Q: What does optB88-vdW//rev-vdW-DF2 give for cyclic C(CHC)CH(O)CHCCHCH adsorbed on the Ru(10$\bar{1}$1) surface (remark: the same calculation in rev-vdW-DF2 missed its lab check)?
A: The formation energy (against CH4(g), H2O(g) and H2(g)) is 7.04 eV.

Q: What does TASK give for As on Ga's site near the interface of Al2O3 on As-terminated In0.5Ga0.5As(001) (2.2 Å into the In0.5Ga0.5As from interface 2, the lower As-terminated (001) face of In0.5Ga0.5As against Al2O3, at a site bonded to 4 As) (remark: one site in one model; shallow levels aren't counted; includes a wider rearrangement of the stack)?
A: The stable charge with the Fermi level at the VBM of In0.5Ga0.5As is 2 e and the stable charge with the Fermi level at the CBM of In0.5Ga0.5As is 0.00 e.

Q: What does RPBE on rescaled rev-vdW-DF2 geometries give for substitutional Al at a top-layer Sc site of the Sc-terminated ScSi(010) surface (axes c < a < b) (remark: the same calculation in rev-vdW-DF2 missed its lab check on pure metals; reference state: run without spin, though it may be magnetic)?
A: The segregation energy (from the like site 4.8 Å deep, negative if this site is favored) is -0.51 eV.

Task: estimate the r2SCAN ΔSCF on r2SCAN+rVV10 geometries result for a C atom (bonded to H and 2 C, and to Ru of the surface; one of 2 alike) of intact adsorbed CoCp2 on bare RuAl (110) substrate (coverage 1.00 per nm²) (remark: its lab check passed, but had no case like this; partly dissociated, with a bond stretched by over 18%; at best metastable, as a reacted form is lower).
Answer: core-level C 1s binding energy (from the Fermi level, calibrated to one measured line) 283.91 eV

Q: What does PBEsol on HSE06 geometries give for a missing In atom in zinc-blende indium(III) phosphide (F$\bar{4}$3m) (charge -2, spin 1/2, about C3v symmetry, nucleus: P with 3 In at 2.51 to 2.53 Å, 4.0 Å from the atom with the most spin, mean of 3 alike) (remark: the isotropic part lacks core polarization; in a test radical the isotropic part was over 25% off the all-electron value)?
A: The isotropic ³¹P hyperfine coupling a is 40.5 MHz and the axial ³¹P hyperfine coupling b (A∥ = a + 2b) is 8.68 MHz.

Q: What does PBE0-D3(BJ) give for the gas-phase reaction GaH2(NHtBu) → GaH + tBuNH2 (remark: not checked against measurements)?
A: The reaction enthalpy at 298 K is 114.6 kJ/mol and the reaction entropy at 298 K and 1 bar is 144 J/(mol K).

Task: estimate the transition-state theory on ωB97M-V//r2SCAN+rVV10 result for the reaction O-H* + RuCpEt(CO)2 → O-Ru(C5H5)(CO)2* + C2H6 (RuCpEt(CO)2 = dicarbonyl(cyclopentadienyl)(ethyl)ruthenium) at a full inhibitor layer of bis(dimethylamino)dimethylsilane (bound by SiMe2(NMe2)2 + H* → SiC4H12N* + C2H7N; 0.7 per nm²) on methylated a-SiO$_2$ slab modeling SiOCH, bearing 2.8 Si-CH$_3$ groups and 1.4 OH groups per nm² (1.45 nm² cell, gas at 10 Pa) (remark: not checked against measurements; an unconfirmed saddle; one patch of a glass that a learned potential made; the slab may have a lower form; with estimated vibrations).
Answer: log10 of the rate constant of the reaction from the adsorbed state in s⁻¹ (250 °C) -8.2

Task: estimate the r2SCAN+rVV10 result for a freestanding (011)-oriented monoclinic ZrO$_2$ (P21/c) thin film with a thickness of 6 cation layers (bare) (remark: not checked against measurements).
Answer: spacing between cation layers 1 and 2 (counted from the surface, mean of both faces) 1.273 Å, spacing between cation layers 2 and 3 (counted from the surface, mean of both faces) 2.295 Å and spacing between cation layers 3 and 4 (counted from the surface, mean of both faces) 1.460 Å